Calculated properties

At the r2SCAN+rVV10 level, the etch step (*CH2)(*O)2SiF + CH3F(g) → (*O)2SiF2 + *CH2(CH3) (CH3F breaking the Si-C back bond; CH2 in place of one of the site's O neighbours) on hydroxylated α-cristobalite SiO<sub>2</sub>(101) surface with a single-silanol density of 4.9 OH/nm² (simulation cell with a 1.63 nm² cross-section parallel to the surface) (remark: this method missed its lab check on barriers) shows an activation energy from the adsorbed state of 3.20 eV and a TS energy relative to separated reactants of 2.85 eV. At the HSE06-D3(BJ)//r2SCAN+rVV10 level, the etch step (*Si)(*SiH)SiF2 + HF(g) → (*SiH)SiF3 + *SiH (HF breaking the Si-Si back bond; once the site has reacted with 1 HF) on H/Si(110) at a coverage of one H on every top-layer Si atom (computational cell spanning 1.25 nm² in the surface plane) (remark: r2SCAN+rVV10 missed its lab check on barriers; a higher saddle may lie on the way) shows an activation energy from the adsorbed state of 1.38 eV, a barrier height relative to the separated reactants of 1.13 eV and an E<sub>a</sub>,rev of 2.88 eV.